Calculated properties

MnScSb2 (space group P-3m1); HSE06; total magnetic moment per atom 1.03 μB per atom
C12H11Cl3CoN6 (space group #2), under an applied pressure of 2 GPa; r2SCAN+SOC; total magnetic moment per atom 0.09 μB per atom
Na2LiFeH6 (space group P-3m1); PBEsol+SOC; total magnetic moment per atom 0.10 μB per atom
SnCo2Cr (space group #225); PBEsol; total magnetic moment per atom 1.00 μB per atom
Co4W3Ta2 (space group #164), keeping the Ta2W3Mo4 lattice; PBEsol; total magnetic moment per atom 0.81 μB per atom
CdFe5 (space group #65), keeping the Fe5Zn lattice; PBEsol; total magnetic moment per atom 1.82 μB per atom
Mn4C3O (space group #65); r2SCAN; total magnetic moment per atom 1.55 μB per atom
NiFePt10 (space group #10); PBEsol (remark: not the ground state); total magnetic moment per atom 0.40 μB per atom
SnIn3Au3Co (space group #25), AFM stacking of FM (100) layers; optPBE-vdW; total magnetic moment per atom 0.00 μB per atom
CuV4Te8 (space group #216); PBEsol; total magnetic moment per atom 0.47 μB per atom
CoLu (space group #221); MS-PBEl; total magnetic moment per atom 0.25 μB per atom
Cr2MoCu12 (space group I4/m); PBEsol+SOC; total magnetic moment per atom 0.48 μB per atom